Simulation summary

Si–C bond cleavage in SiF3-CH2CH2SiH3 (SiC or SiCO cluster model) via acid hydrolysis with H3O⁺ in water, 3 extra explicit H2O, [etchant] = 1 M, associative pathway by ωB97M-V/C-PCM//B3LYP-D4 (remark: this method missed its lab check; in ωB97M-V/SMD it lies below a neighboring minimum, so is no barrier from that side; probably too high, as the hydronium must stay beside the bond) → Gibbs energy of the first transition state relative to the separated reactants (Si-O forms, 25 °C) 76.3 kJ/mol
Al2La (space group Fd-3m, no. 227), added La atom, having replaced one Al by kick-out, that Al pushed off its site by PBEsol + dilute-defect thermodynamics (remark: not checked against measurements) → effective formation energy at low temperature (stoichiometric crystal) 4.55 eV
CuYP2S6 monolayer with the CuInP2S6 prototype structure, up-polarized, optimized from a polar initial structure by HSE06 on r²SCAN+rVV10 geometries (remark: not checked against measurements; another form is lower than the polar one) → calculated band gap 3.16 eV
bare (110)-oriented tungsten surface, O atom (in C4H10O2P; bonded to H and P, and to W of the surface) of reacted BuPO3H2 (split into C4H10O2P (on W) and OH (on W)), adsorbate coverage of 0.67 per nm² by RPBE ΔSCF on r²SCAN+rVV10 geometries (remark: not checked against measurements; other products may be lower) → core-level O 1s binding-energy shift (relative to O bonded to H and P in gaseous BuPO3H2, after adding the adsorbate-free surface's work function) -1.65 eV
hydroxylated hexagonal La2O3(0001) (10.0 OH/nm²), Cl atom (bonded to Mo; accepting an H bond from O) of intact adsorbed MoO2Cl2, adsorbate coverage of 0.83 per nm² by r²SCAN ΔSCF on r²SCAN+rVV10 geometries (remark: its lab check passed, but had no case like this; one of several forms of this termination; the surface is metastable, as it has a lower form; partly dissociated, with a bond stretched by over 18%; a bond of the surface opens; a little less sure, as it converged slowly) → core-level Cl 2p3/2 binding energy (from the vacuum level of the adsorbate-free surface, calibrated to one measured line) 202.11 eV
the gas-phase protolysis W(OH)3Cl3 + H2O → W(OH)4Cl2 + HCl by ωB97M-V//ωB97X-D3(BJ) (remark: this method missed its lab check on transition metals' reaction enthalpies) → reaction enthalpy at 298 K -9.9 kJ/mol, Gibbs energy of reaction at 100 °C and 1 bar -8.8 kJ/mol, Gibbs energy of reaction at 200 °C and 1 bar -8.8 kJ/mol, Gibbs energy of reaction at 300 °C and 1 bar -8.8 kJ/mol, Gibbs energy of reaction at 400 °C and 1 bar -9.0 kJ/mol
bixbyite In2O3 (space group Ia-3), Ba on In's site, S6-symmetric In site, charge -1, no free-carrier scattering, 1e20 defects/cm³ by HSE06 (partly with r²SCAN force constants) + T-matrix and Boltzmann transport (remark: the same calculation in r2SCAN missed its lab check on dopants that give free carriers; rough, as an atom is too loosely held to be harmonic) → mean phonon-defect scattering rate from the mass change alone (0.5 THz) 0.00057 ns⁻¹, mean phonon-defect scattering rate from the mass change alone (1 THz) 0.0095 ns⁻¹, mean phonon-defect scattering rate from the mass change alone (1.5 THz) 0.055 ns⁻¹, mean phonon-defect scattering rate from the mass change alone (2 THz) 0.24 ns⁻¹, mean phonon-defect scattering rate from the mass change alone (3 THz) 4.5 ns⁻¹, mean phonon-defect scattering rate from the mass change alone (4 THz) 3.3 ns⁻¹
isolated Zn atom adsorbed on the bare Ta termination of θ-TaN(0001), without surface reaction by PBEsol (remark: the same calculation in r2SCAN+rVV10 missed its lab check) → binding energy against the free atom (positive if bound) 2.07 eV
amorphous gallium-zinc oxide (2:1 Ga:Zn), O atom (neighbours Ga at 1.87 Å (which has 4 O), Ga at 1.90 Å (4 O), Ga at 1.91 Å (4 O); 2.51 Å from the defect) at an O vacancy (charge 0; the missing O was bonded to 2 Ga and 1 Zn; nearest metals Ga at 1.6 Å, Zn at 1.8 Å, Ga at 2.3 Å, Ga at 2.5 Å and Zn at 3.4 Å) by r2SCAN (remark: such values missed their lab check; a learned potential made the glass) → quadrupole coupling C_Q of ¹⁷O 5.42 MHz, field-gradient asymmetry η 0.22
ZrSiO4 (space group I41/amd), Al on Si's site next to a vacancy of O, charge 0, spin 1/2, about Cs symmetry, nucleus: Zr with 7 O at 2.09 to 2.23 Å, 3.07 Å from the atom with the most spin by r²SCAN on HSE06 geometries (remark: the isotropic part lacks core polarization; in a test radical the isotropic part was over 25% off the all-electron value) → axial ⁹¹Zr hyperfine coupling b (A∥ = a + 2b) -6.08 MHz
one Cd atom on an ideal, vacancy-free GaSe ML membrane (freestanding) by r²SCAN+rVV10 (remark: not checked against measurements) → barrier to pass through the sheet from where it lands 2.22 eV
sphalerite (zinc monosulfide), S-site vacancy, M_tot = 0 μ_B at q = 0, M_tot = 1 μ_B at q = -1 by HISS (remark: such values missed their lab check) → relaxation energy (charge 0, from the geometry of charge -1) 0.91 eV, Huang Rhys factor (charge 0, from the geometry of charge -1) 62, effective phonon energy (charge 0, along the 0/-1 configuration coordinate) 14 meV, effective phonon energy (charge -1, along the 0/-1 configuration coordinate) 16 meV, emission width at 0 K (hole capture at charge -1) 0.28 eV
lone Al atom adsorbed on Ru(0001) with both in-plane lattice constants expanded by 1.5% by r²SCAN+rVV10 (remark: this method missed its lab check on metal adatoms) → adsorption energy from the free atom (negative if bound) -4.649 eV
clean TiO2-terminated tetragonal SrTiO3(001) surface after substitution of 2.5 O nm⁻² by 2 F each, 1.21 nm² supercell by HSE06//r²SCAN+rVV10 → highest occupied level of the slab's upper half (relative to vacuum) -8.12 eV, lowest unoccupied level of the slab's upper half (relative to vacuum) -4.58 eV
quartz (silicon(IV) oxide) (space group P3221, no. 154), B interstitial, net spin moment: 0 μB for charge -1, 1 μB for charge -2, metastable defect configuration for charge -2 by HISS (remark: such barriers missed their lab check, and real ones can be far lower) → classical capture barrier from the configuration-coordinate curves (electron capture at charge -1) 0.11 eV, Marcus capture barrier (electron capture at charge -1) 0.10 eV
Ti2AlN (space group P63/mmc, no. 194), Zn-on-Al substitution by RPBE on r²SCAN geometries (remark: not checked against measurements) → solution energy (against bulk Zn and bulk Al) 0.50 eV
ruthenium monosilicide (space group Pm-3m, no. 221), Pd diffusion by exchange with a vacancy, substituting for Si, as a complex with a vacant Si site by RPBE on r²SCAN geometries (remark: the same calculation in r2SCAN missed its lab check; may not be converged with the cell's size) → activation energy of diffusion at a fixed vacancy concentration 2.88 eV
alpha-Al2O3 (space group R-3c), interstitial N, net spin 2 μB at charge +1 and 1 μB at charge 0 by r2SCAN (remark: the same atoms are lower as another defect; such values missed their lab check) → emission width at 0 K (electron capture at charge +1) 0.56 eV
(10-14)-oriented aluminium nitride surface (space group P63mc, no. 186), wurtzite, 18.1 Å slab with 1×1 periodicity, relaxed, gap between planes at the cut 0.38 Å, Al termination on both faces, on one face, Al at a depth of 0.42 Å below the outermost atom by r2SCAN (remark: the clean faces are a reconstruction, which may need heat to form; may depend on the slab's thickness) → outward displacement from the bulk site 0.16 Å, lateral displacement from the bulk site 1.79 Å, Bader charge 2.34 e, shortest Al-N distance 1.795 Å, atomic magnetic moment 0.00 μB
hydroxylated monoclinic HfO2(-111), with 2.3 terminal OH, 2.3 bridging OH and 2.3 H2O per nm², recoil ejection of OH from the surface, single trajectory, recoil energy 8.088 eV, whole OH group kicked along the outward surface normal, 1 O–Hf bond to the surface, group's O atom 0.56 Å below the topmost atom, 1.31 nm² cell, 0 K by r²SCAN molecular dynamics (remark: the fragment may still share charge with the slab where its flight was stopped) → largest displacement in the slab (as the OH comes clear) 1.58 Å
indium monophosphide (space group F-43m, no. 216), substitutional Ge on the In site at a perfect screw dislocation, Burgers vector 1/2⟨110⟩, line along ⟨110⟩, core structure: glide set, reconstructed with a double period, one defect per 16.7 Å of line by r2SCAN → distance from Ge to its nearest atom (in the bulk, charge +1) 2.38 Å, Löwdin charge of Ge (in the bulk, charge +1) 0.35 e
HCOOH adsorbed on GaN(0001), with OH on three in four of the top Ga atoms and H2O on the rest, coverage 0.95 per nm², intact by r²SCAN+rVV10 (remark: the slab has an unscreened polarization field; the surface is metastable, as it has a lower form) → deformation energy of the surface 0.36 eV, deformation energy of the adsorbate 0.18 eV, interaction energy of the deformed adsorbate and surface -1.37 eV, nonlocal dispersion term of the adsorption energy -0.16 eV, zero-point energy change on adsorption 0.03 eV, highest harmonic wavenumber of the adsorbate 3027 cm-1
elemental rhodium (space group Fm-3m, no. 225), substitutional Cu impurity, supercell with 108 lattice sites by r2SCAN → Bader charge of Cu 0.23 e, shortest Cu-Rh distance 2.68 Å, displacement of Cu off the lattice site 0.00 Å, coordination number of Cu 12, relaxation volume -1.6 Å³, isotropic value of the elastic dipole tensor -2.8 eV
interstitial H in amorphous In-Ga-Zn oxide (In:Ga:Zn = 1:4:1), 174-atom sample no. 8, Fermi level at the conduction band minimum, against ½H2 by DD-PBE0 (remark: a learned potential made the glass; the activation energy is too high, to judge by measurements) → lowest formation energy plus long-range migration barrier (charge +1) 1.26 eV
amorphous indium gallium zinc oxide (In:Ga:Zn = 3:1:1 in atomic ratio) with interstitial fluorine by DD-PBE0 (remark: a learned potential made the glass; not checked against measurements; a lower hop is often missed; one hop doesn't show how mobile it is) → standard deviation over sites of the lowest single-hop barrier (charge -1, F moves to another place) 0.29 eV
HfSiO4 (space group I41/amd), Al on Si's site next to interstitial H, in its lowest form at each charge by HSEsol (remark: the supercell may bias an open shell's anisotropy; not checked against measurements) → slope of the formation energy with tensile biaxial strain in the (001) plane (charge +1, Fermi level at the valence band top) -72 meV/%, slope of the formation energy with tensile strain under uniaxial stress along [100] (charge +1, Fermi level at the valence band top, minimum over orientations) -35 meV/%, slope of the formation energy with tensile strain under uniaxial stress along [100] (charge +1, Fermi level at the valence band top, maximum over orientations) -34 meV/%
reaction Al(C2H5)2(dmap)* → Al(C2H5)(dmap)* + C2H5* on Al-terminated θ-CuAl2(001), dmap: 1-dimethylamino-2-propoxide by optB88-vdW//rev-vdW-DF2 (remark: the same calculation in rev-vdW-DF2 missed its lab check) → activation barrier from the adsorbed reactant 0.50 eV, energy of the transition state relative to the gas-phase reactant -1.43 eV
Pd2Si (space group P-62m), interstitial Ru by PBEsol on r²SCAN geometries (remark: not checked against measurements; it pushes an atom of Pd off its site) → solution energy (against bulk Ru) 1.32 eV
diamond cubic elemental silicon, substitutional Bi impurity next to the Ni interstitial, M_tot = 0 μ_B at q = +1, M_tot = 1 μ_B at q = 0 by r2SCAN (remark: the pair isn't bound at some charges; depends on the cell's size; such values missed their lab check) → relaxation energy (charge +1, from the geometry of charge 0) 0.02 eV, Huang Rhys factor (charge +1, from the geometry of charge 0) 0.75, effective phonon energy (charge +1, along the +1/0 configuration coordinate) 25 meV, relaxation energy (charge 0, from the geometry of charge +1) 0.02 eV, Huang Rhys factor (charge 0, from the geometry of charge +1) 0.71, effective phonon energy (charge 0, along the +1/0 configuration coordinate) 23 meV
protolytic elimination of HF from GaClF2 + HCl to form GaCl2F in the gas phase by transition-state theory with Eckart tunneling on ωB97M-V//ωB97X-D3(BJ) (remark: this method missed its lab check on rates; overstated, as the saddle lies below the reactants) → log10 of the rate constant in cm³ molecule⁻¹ s⁻¹ (100 °C, high-pressure limit) -9.7, log10 of the rate constant in cm³ molecule⁻¹ s⁻¹ (200 °C, high-pressure limit) -10.2, log10 of the rate constant in cm³ molecule⁻¹ s⁻¹ (300 °C, high-pressure limit) -10.7, log10 of the rate constant in cm³ molecule⁻¹ s⁻¹ (400 °C, high-pressure limit) -10.9
Ta2N (space group P-3m1), free-standing 0.65 nm diameter [0001] nanowire, 12 atoms per repeat, as Ta8N4 by PBEsol on rescaled r²SCAN geometries → largest atomic magnetic moment 0.08 μB, lowest atomic magnetic moment (negative if opposed to the largest) -0.01 μB, net sum of the atomic magnetic moments (per 12-atom cell) 0.17 μB
bare GaAs(110) surface, I atom (bonded to Ga of the surface) of reacted SiH2I2 (split into H2ISi (on As) and I (on Ga)), adsorbate coverage of 0.74 per nm² by r²SCAN on r²SCAN+rVV10 geometries (remark: other products may be lower) → Bader charge of I (ground state) -0.46 e, Bader charge of I (with the core hole, counting its charge) 0.14 e, adsorbate's gain of Bader electrons with the core hole (which overstates the charge transfer) 0.35